Q: What does HSE06 + one-dimensional multiphonon theory give for a H_i-V_Ga pair in IGZO (P2/m, No. 10) (with its cations ordered, net spin 1 μB at charge +1 and 0 μB at charge 0) (remark: one charge is never the lowest (negative U); the carrier changes its orbital on the way; other routes probably dominate; such values missed their lab check badly, and real capture can be far faster)?
A: The direct non-radiative multiphonon capture cross-section for electrons at room temperature, defect initially in charge state +1 is 5.1e-18 cm², the direct non-radiative multiphonon capture cross-section for electrons at 150 K, defect initially in charge state +1 is 1.2e-17 cm², the direct non-radiative multiphonon capture cross-section for electrons at 450 K, defect initially in charge state +1 is 3e-18 cm², the electron capture coefficient Cn at room temperature by direct multiphonon capture, initial charge state +1 is 1.2e-10 cm³/s and the thermal activation energy of σn near 300 K, electron capture at q = +1 is -0.03 eV.

Task: estimate the r2SCAN + one-dimensional multiphonon theory with HSE06 coupling result for Tc_Si in 4H-silicon carbide (on the quasi-cubic site of Si, net spin 2 μB at charge +1 and 1 μB at charge 0) (remark: other routes probably dominate; depends on where the coupling is taken; such values missed their lab check badly, and real capture can be far faster).
Answer: direct non-radiative multiphonon capture cross-section for electrons at room temperature, defect initially in charge state +1 3.2e-19 cm²

Task: estimate the HSE06 + one-dimensional multiphonon theory result for Ni_In in c-indium(III) oxide (on the In site with 6 O neighbours at a mean 2.18 Å, net spin 1 μB at charge 0 and 2 μB at charge -1) (remark: the host also self-traps holes; from an extrapolated curve; near or past the s-wave limit, so it only shows fast capture; such values missed their lab check badly, and real capture can be far faster).
Answer: direct nonradiative multiphonon hole capture cross section at room temperature, initial charge state -1 2e-14 cm², direct nonradiative multiphonon hole capture cross section at T = 150 K, initial charge state -1 2.4e-14 cm², direct nonradiative multiphonon hole capture cross section at T = 450 K, initial charge state -1 2.1e-14 cm², hole trapping coefficient at room temperature via direct multiphonon emission, trap charge state -1 prior to capture 1.1e-07 cm³/s and Ea(σp) near 300 K, q = -1 before capture 0.00 eV

Q: What does HSE06 + one-dimensional multiphonon theory give for Pd_Hf in monoclinic hafnia (net spin 1 μB at charge +1 and 0 μB at charge 0) (remark: the host also self-traps holes; from an extrapolated curve; such values missed their lab check badly, and real capture can be far faster)?
A: The direct nonradiative multiphonon hole capture cross section at room temperature, initial charge state 0 is 1.3e-15 cm², the direct nonradiative multiphonon hole capture cross section at T = 150 K, initial charge state 0 is 1.1e-15 cm², the direct nonradiative multiphonon hole capture cross section at T = 450 K, initial charge state 0 is 1.4e-15 cm², the hole trapping coefficient at room temperature via direct multiphonon emission, trap charge state 0 prior to capture is 8.3e-09 cm³/s and the Ea(σp) near 300 K, q = 0 before capture is 0.01 eV.

Task: estimate the HISS + one-dimensional multiphonon theory with HSE06 coupling result for Si on Ga's site next to a vacancy of N in wurtzite GaN (P63mc) (net spin 1 μB at charge +3 and 0 μB at charge +2, in a metastable form at charge +2) (remark: one charge is never the lowest (negative U); the pair isn't bound at some charges; from an extrapolated curve; other routes probably dominate; such values missed their lab check badly, and real capture can be far faster).
Answer: direct non-radiative multiphonon capture cross-section for electrons at room temperature, defect initially in charge state +3 1.1e-23 cm²

Q: What does HSE06 + one-dimensional multiphonon theory give for a H_i-Pt_Si pair in silicon (net spin 1 μB at charge 0 and 0 μB at charge -1) (remark: the spin is unsure; the carrier changes its orbital on the way; from an extrapolated curve; other routes probably dominate; such values missed their lab check badly, and real capture can be far faster)?
A: The direct nonradiative multiphonon hole capture cross section at room temperature, initial charge state -1 is 4.5e-23 cm², the direct nonradiative multiphonon hole capture cross section at T = 450 K, initial charge state -1 is 7e-21 cm², the hole trapping coefficient at room temperature via direct multiphonon emission, trap charge state -1 prior to capture is 7e-16 cm³/s and the Ea(σp) near 300 K, q = -1 before capture is 0.33 eV.

Task: estimate the DD-r2SCAN + one-dimensional multiphonon theory with HSE06 coupling result for Ru_Al in α-aluminum oxide (net spin 3 μB at charge +2 and 2 μB at charge +1) (remark: depends on where the coupling is taken; such values missed their lab check badly, and real capture can be far faster).
Answer: direct nonradiative multiphonon hole capture cross section at room temperature, initial charge state +1 7e-22 cm²

Q: What does DD-r2SCAN + one-dimensional multiphonon theory with HSE06 coupling give for Zn_La in hexagonal lanthana (P-3m1, No. 164) (net spin 0 μB at charge -1 and 1 μB at charge -2) (remark: one charge is never the lowest (negative U); one vibration describes it poorly; from an extrapolated curve; other routes probably dominate; such values missed their lab check badly, and real capture can be far faster)?
A: The direct non-radiative multiphonon capture cross-section for electrons at room temperature, defect initially in charge state -1 is 2.3e-20 cm².

Task: estimate the r2SCAN + one-dimensional multiphonon theory with HSE06 coupling result for As_O in alpha-quartz silicon dioxide (P3221, No. 154) (net spin 0 μB at charge +1 and 1 μB at charge 0) (remark: the spin is unsure; a lower state was found; such values missed their lab check badly, and real capture can be far faster).
Answer: direct nonradiative multiphonon hole capture cross section at room temperature, initial charge state 0 3.7e-18 cm²

Task: estimate the HSE06 + one-dimensional multiphonon theory result for N_i in beta-gallium(III) oxide (C2/m, No. 12) (net spin 1 μB at charge +2 and 2 μB at charge +1, in a metastable form at charge +2) (remark: the host also self-traps holes; other routes probably dominate; the repulsion is overstated; such values missed their lab check badly, and real capture can be far faster).
Answer: direct nonradiative multiphonon hole capture cross section at room temperature, initial charge state +1 1.2e-20 cm², direct nonradiative multiphonon hole capture cross section at T = 150 K, initial charge state +1 4.5e-22 cm², direct nonradiative multiphonon hole capture cross section at T = 450 K, initial charge state +1 5e-20 cm², hole trapping coefficient at room temperature via direct multiphonon emission, trap charge state +1 prior to capture 7e-14 cm³/s and Ea(σp) near 300 K, q = +1 before capture 0.10 eV

Task: estimate the r2SCAN + one-dimensional multiphonon theory with HSE06 coupling result for Se on Ge's site in diamond-cubic Ge (Fd-3m) (net spin 0 μB at charge +2 and 1 μB at charge +1) (remark: other routes probably dominate; such values missed their lab check badly, and real capture can be far faster).
Answer: direct nonradiative multiphonon hole capture cross section at room temperature, initial charge state +1 8.5e-21 cm²

Task: estimate the DD-r2SCAN + one-dimensional multiphonon theory with HSE06 coupling result for P on Si's site in HfSiO4 (I41/amd) (net spin 1 μB at charge 0 and 0 μB at charge -1) (remark: one charge is never the lowest (negative U); it has rearranged away from the named sites; one vibration describes it poorly; near or past the s-wave limit, so it only shows fast capture; such values missed their lab check badly, and real capture can be far faster).
Answer: direct non-radiative multiphonon capture cross-section for electrons at room temperature, defect initially in charge state 0 1.4e-13 cm²

Task: estimate the HSE06 + one-dimensional multiphonon theory result for Pt_Ga in gallium(III) arsenide (net spin 2 μB at charge +1 and 3 μB at charge 0) (remark: the spin is unsure; from an extrapolated curve; such values missed their lab check badly, and real capture can be far faster).
Answer: direct nonradiative multiphonon hole capture cross section at room temperature, initial charge state 0 1.7e-14 cm², direct nonradiative multiphonon hole capture cross section at T = 150 K, initial charge state 0 1.1e-14 cm², direct nonradiative multiphonon hole capture cross section at T = 450 K, initial charge state 0 1.9e-14 cm², hole trapping coefficient at room temperature via direct multiphonon emission, trap charge state 0 prior to capture 2.6e-07 cm³/s and Ea(σp) near 300 K, q = 0 before capture 0.01 eV

Q: What does HISS + one-dimensional multiphonon theory with HSE06 coupling give for Si_N in beta-silicon nitride (on the N site with 3 Si neighbours at a mean 1.73 Å, net spin 0 μB at charge +1 and 1 μB at charge 0) (remark: one charge is never the lowest (negative U); depends on where the coupling is taken; such values missed their lab check badly, and real capture can be far faster)?
A: The direct non-radiative multiphonon capture cross-section for electrons at room temperature, defect initially in charge state +1 is 3.8e-15 cm².

Task: estimate the HSE06 + one-dimensional multiphonon theory result for Os on Zr's site in monoclinic ZrO2 (P21/c) (net spin 2 μB at charge +2 and 3 μB at charge +1) (remark: a lower electronic state was found; the carrier changes its orbital on the way; the host also self-traps holes; from an extrapolated curve; such values missed their lab check badly, and real capture can be far faster).
Answer: direct nonradiative multiphonon hole capture cross section at room temperature, initial charge state +1 1.2e-17 cm², direct nonradiative multiphonon hole capture cross section at T = 150 K, initial charge state +1 2.4e-18 cm², direct nonradiative multiphonon hole capture cross section at T = 450 K, initial charge state +1 2.3e-17 cm², hole trapping coefficient at room temperature via direct multiphonon emission, trap charge state +1 prior to capture 7.7e-11 cm³/s and Ea(σp) near 300 K, q = +1 before capture 0.05 eV

Q: What does HISS + one-dimensional multiphonon theory with HSE06 coupling give for Cu_Hf in HZO (Pc, No. 7) (net spin 3 μB at charge 0 and 2 μB at charge -1) (remark: the same atoms are lower as another defect; the spin is unsure; a lower electronic state was found; a real capture probably passes through an excited state; the host also self-traps holes; from an extrapolated curve; near or past the s-wave limit, so it only shows fast capture; such values missed their lab check badly, and real capture can be far faster)?
A: The direct nonradiative multiphonon hole capture cross section at room temperature, initial charge state -1 is 9.7e-14 cm².

Q: What does r2SCAN + one-dimensional multiphonon theory with HSE06 coupling give for Ru_Al in aluminum nitride (net spin 0 μB at charge +1 and 1 μB at charge 0) (remark: other routes probably dominate; such values missed their lab check badly, and real capture can be far faster)?
A: The direct nonradiative multiphonon hole capture cross section at room temperature, initial charge state 0 is 7.7e-24 cm².

Task: estimate the HISS + one-dimensional multiphonon theory with HSE06 coupling result for H_i in sinoite (disilicon dinitride oxide) (net spin 1 μB at charge 0 and 0 μB at charge -1) (remark: one charge is never the lowest (negative U); one vibration describes it poorly; other routes probably dominate; near or past the s-wave limit, so it only shows fast capture; such values missed their lab check badly, and real capture can be far faster).
Answer: direct nonradiative multiphonon hole capture cross section at room temperature, initial charge state -1 8.5e-16 cm²